bare TiN(100), Al atom (bonded to C and 2 Cl, and to N of the surface) of intact adsorbed AlMeCl2, coverage 0.86 per nm²; PBEsol ΔSCF on r²SCAN+rVV10 geometries (remark: its lab check passed, but had no case like this; its calibration, in a metal, may not carry over); BE(Al 2p3/2) relative to the Fermi edge with single-line experimental calibration: 74.45 eV
amorphous SiO₂ presenting 1.4 free OH per nm², ligand transfer O* + POCl3 → O-POCl2* + Cl*, which hands Cl to a top Si atom (originally bonded to 4 O), 1.45 nm² slab cell; r²SCAN+rVV10 (remark: one patch of a glass that a learned potential made; the site is in a strained three-membered ring; the surface is metastable, as it has a lower form); q_Bader(Si, reacting atom) at the TS: 3.25 e; q_Bader(O, reacting atom) at the TS: -1.58 e; q_Bader(P, reacting atom) at the TS: 3.02 e; q_Bader(Cl, reacting atom) at the TS: -0.53 e
O vacancy with 2 of its neighboring O swapped for 2 N, near the a-Al₂O₃/a-SiO₂ interface, d_int = 0.6 Å (in a-Al₂O₃, from interface #1); HISS (remark: one site in one model; shallow levels aren't counted; involves a charge at which two N have bonded as N2 or its anion; the defect moves or rebonds away from this site; includes a wider rearrangement of the stack); q(E_F = E_VBM), a-Al₂O₃: 3 e; q at E_F = E_CBM of amorphous Al₂O₃: -2 e
amorphous Si₂₈B₆P₄O₇₅ (BPSG, 3 B : 2 P : 14 Si), reaction P-O + HCl → P-Cl + H-O of one molecule with one P-O bond, averaged over 3 representative bonds; rev-vdW-DF2 on r²SCAN+rVV10 geometries (remark: the same calculation in r2SCAN+rVV10 missed its lab check on reaction energies; the glass is a bond-switching model); reaction energy relative to the gas-phase molecule and the pristine glass (negative = exothermic): 0.55 eV
α-Ga₂O₃ (R-3c) containing 1.3×10²¹ cm⁻³ substitutional Zr on Ga sites (3.12% site fraction), neutral dopants on a regular lattice, r2SCAN cell of the dopant-free crystal, SOC off; HSE06 on r²SCAN geometries (remark: not checked against measurements); height of the Fermi level above the conduction band bottom for rigid-band doping of the pure crystal to the same free-electron density: 1.294 eV; rigid-band density of states at the Fermi level of the undoped host at the same electron concentration: 1.9e+21 per eV per cm³
α-Al2O3 (space group R-3c), C on Al's site next to Si on Al's site, charge -1, spin 1/2, about C1 symmetry, nucleus: Al with 6 O at 1.81 to 2.07 Å, 2.82 Å from the atom with the most spin; HSE06; aluminum-27 nuclear quadrupole coupling eQV_zz/h: 2.70 MHz; EFG asymmetry (V_xx − V_yy)/V_zz: 0.14; local spin population from Voronoi analysis: 0.006 electrons; s-projected spin magnetization within the atom's PAW sphere: 0.002 electrons; p-projected spin magnetization within the atom's PAW sphere: 0.003 electrons; d-projected spin magnetization within the atom's PAW sphere: 0.001 electrons
O vacancy with added NH near the interface of monoclinic HfO₂(001) on amorphous SiO₂, d = 0.2 Å from interface 1 into m-HfO₂; HSE06 (remark: one site in one model); net spin moment, q = +1: 1 μ_B; largest atomic Hirshfeld spin population, on O, charge state +1: 0.78 μ_B
copper (Cu) (space group Fm3̄m, #225), substitutional Co-Mn pair (both on Cu sites), 108-atom host supercell; RPBE on rescaled r²SCAN geometries (remark: the same calculation in r2SCAN missed its lab check on indium's pairs in Cu and Ag); binding energy (most stable structure identified, positive for attraction and negative for repulsion): 0.152 eV
ruthenium (Ru) (space group P6₃/mmc, #194), suspended (0001)-oriented film, 2.99 nm in thickness,, 14 layers of atoms, upper face decorated with ordered hydrogen adatoms (7.9 nm⁻²), J ∥ [112̄0], T = 300 K; PBEsol on rescaled r²SCAN geometries (remark: not checked against measurements); conductance per unit width in the ballistic limit (Fermi energy shifted by -0.2 eV): 49.8 G₀/nm; conductance per unit width in the ballistic limit (Fermi energy shifted by -0.1 eV): 51.3 G₀/nm; conductance per unit width in the ballistic limit (Fermi energy shifted by +0.1 eV): 55.0 G₀/nm; conductance per unit width in the ballistic limit (Fermi energy shifted by +0.2 eV): 55.9 G₀/nm
gas-phase ligand-exchange reaction BHBr₂ + SiH₄ → BH₂Br + SiH₃Br; transition-state theory with Eckart tunneling on CCSD(T)//ωB97X-D3(BJ) (remark: not checked against measurements; its basis overbinds saddles with such heavy atoms, so the barrier is probably too low); log10 k at 100 °C (high-pressure limit, k in cm³ molecule⁻¹ s⁻¹): -24.6; log10 k at 200 °C (high-pressure limit, k in cm³ molecule⁻¹ s⁻¹): -22.2; log10 k at 300 °C (high-pressure limit, k in cm³ molecule⁻¹ s⁻¹): -20.6; log10 k at 400 °C (high-pressure limit, k in cm³ molecule⁻¹ s⁻¹): -19.4
a-In-Zn-O (cation ratio In:Zn = 1:5), Zn atom (bonded to 4 O; 3.73 Å from the defect) at an O vacancy (charge 0; the missing O was bonded to 2 In and 2 Zn; nearest metals In at 1.2 Å, Zn at 2.0 Å, In at 2.5 Å, Zn at 2.7 Å and Zn at 3.6 Å); r²SCAN (remark: such values missed their lab check; a learned potential made the glass); nuclear quadrupole coupling constant C_Q of ⁶⁷Zn: 14.8 MHz; electric-field-gradient (EFG) asymmetry η: 0.56
reaction Ti(CH3CH(CH3)O)4* → Ti(CH3CH(CH3)O)3(CH3C(CH3)O)* + H* on Si-terminated C54-TiSi2(111); RPBE//rev-vdW-DF2 (remark: this method puts whole depositions too far uphill); reaction energy with each species adsorbed separately: 1.01 eV
amorphous In-Ga-Zn oxide (In:Ga:Zn = 1:4:1), Ga atom (bonded to 4 O; 2.25 Å from the defect) at interstitial H (charge +1; as a hydroxyl; nearest metals Ga at 2.2 Å, Zn at 2.4 Å, Ga at 2.7 Å, In at 2.8 Å and In at 2.9 Å); LAK on r²SCAN geometries (remark: such values missed their lab check; a learned potential made the glass); nuclear quadrupole coupling constant C_Q of ⁷¹Ga: 12.6 MHz
gaseous MoO2I2, name: diiododioxomolybdenum; binary-encounter-Bethe (BEB) theory on G0W0 levels//ωB97X-D3(BJ) (remark: not checked against measurements); electron-impact TICS at 12 eV: 0.972 Å²; electron-impact TICS at 15 eV: 3.65 Å²; electron-impact TICS at 20 eV: 7.90 Å²; electron-impact TICS at 30 eV: 13.2 Å²; electron-impact TICS at 50 eV: 16.8 Å²; electron-impact TICS at 70 eV: 17.3 Å²
amorphous mixed oxide of indium, gallium and zinc in the atomic proportions 1:3:2, O atom (bonded to 1 Ga and 2 Zn at 1.83 to 1.92 Å), melt-quench model no. 6, without defects; HSE06 on r²SCAN geometries (remark: such values missed their lab check; a learned potential made the glass); ¹⁷O quadrupole coupling constant (C_Q): 4.43 MHz
ZrSiO4 (space group I41/amd), F on O's site next to interstitial H, charge -1, spin 1/2, about C1 symmetry, nucleus: O with 1 Si at 1.61 Å and 2 Zr at 2.20 to 2.23 Å, 2.23 Å from the atom with the most spin; PBEsol on HSE06 geometries; isotropic part of the ¹⁷O hyperfine tensor: 3.76 MHz; ¹⁷O anisotropic HFCC A_aniso (A∥ = A_iso + 2A_aniso): -0.78 MHz; local spin population from Voronoi analysis: 0.025 electrons
baddeleyite-type hafnium oxide, La_Hf-Cuᵢ, charge state +2; r²SCAN; Q_Hf (Bader, single atom at r = 3.9 Å from the defect centre): 2.61 e; Q_O (Bader, single atom at r = 3.9 Å from the defect centre): -1.34 e; Q_O (Bader, single atom at r = 4.2 Å from the defect centre): -1.35 e; Q_Hf (Bader, single atom at r = 4.2 Å from the defect centre): 2.67 e; Q_O (Bader, single atom at r = 5.4 Å from the defect centre): -1.34 e
BF₃ on clean β-Si₃N₄(0001), coverage 0.67 per nm², reacted: split into BF2 (on N and Si) and F (on Si), 1 B-F bond opened; HSE06-D3//r²SCAN+rVV10 (remark: not checked against measurements; the surface is metastable, as it has a lower form; other products may be lower); adsorption energy of the reacted state relative to the gas-phase molecule (negative if exothermic): -4.24 eV
AlTa₂C (space group P6₃/mmc, #194), sodium diffusing by the vacancy mechanism, substitutional on the Al site, paired with V_Al; optB86b-vdW on r²SCAN geometries (remark: not checked against measurements; activation energies built on it missed their lab check); in-plane migration barrier, (001) plane: 0.83 eV; peak energy of the highest impurity–vacancy exchange step, measured from the most strongly bound impurity–vacancy pair: 0.72 eV
cubic indium oxide, As_O defect, defect charge +3, off-center As resembling an interstitial next to a vacancy, scattering by free carriers excluded, 1e20 defects per cm³; HSE06 (partly with r²SCAN force constants) + T-matrix and Boltzmann transport (remark: the same calculation in r2SCAN missed its lab check on dopants that give free carriers); mode-averaged phonon scattering rate at 0.5 THz due solely to defect-induced mass disorder: 0.0039 ns⁻¹; mode-averaged phonon scattering rate at 1 THz due solely to defect-induced mass disorder: 0.063 ns⁻¹; mode-averaged phonon scattering rate at 1.5 THz due solely to defect-induced mass disorder: 0.34 ns⁻¹; mode-averaged phonon scattering rate at 2 THz due solely to defect-induced mass disorder: 1.2 ns⁻¹; mode-averaged phonon scattering rate at 3 THz due solely to defect-induced mass disorder: 5.1 ns⁻¹; mode-averaged phonon scattering rate at 4 THz due solely to defect-induced mass disorder: 7.8 ns⁻¹
bromine-passivated silicon (001) surface with 2×1 periodicity, neutral N atom on Si's site, in-plane supercell area 2.36 nm²; RPBE//r²SCAN+rVV10 (remark: r2SCAN+rVV10 missed its lab check; includes a rearrangement of the surface; the dopant has lost some of that site's bonds); segregation energy from the ninth to the second atomic layer, negative if favourable: -0.68 eV
gaseous Cr(acac)3, name: tris(acetylacetonato)chromium; r²SCAN-D4//ωB97X-D3(BJ) (remark: not checked against measurements; a ground state's spin is unsure; this method's vertical and adiabatic electronic energies are in an impossible order, so at least one is poor); adiabatic IE: 7.10 eV; adiabatic electron affinity E_ea: -0.01 eV
gaseous Zr(C15H28N3)2(NMe2)2 (C15H28N3 has SMILES CN(C)C(=NC1CCCCC1)[N-]C1CCCCC1), from the crystal with space group P21/c, 4 formula units per primitive cell; rev-vdW-DF2; net dipole moment: 3.71 D; average Zr–N bond length: 2.241 angstrom
bare WC(0001), ending in W, ordered monolayer of the carboxylic acid C11H5F17O2 (R-COOH → RCOO* + ½ H2, R = 1H,1H,2H,2H-perfluorodecyl), grafting density 2.28 molecules/nm², 1 per simulation cell; rev-vdW-DF2 (remark: this kind of calculation missed its lab check; a carboxylate has bent over, and binds through its carbon too); monolayer thickness (top atom of the uncoated surface to top atom of the molecules, excluding H): 10.1 angstrom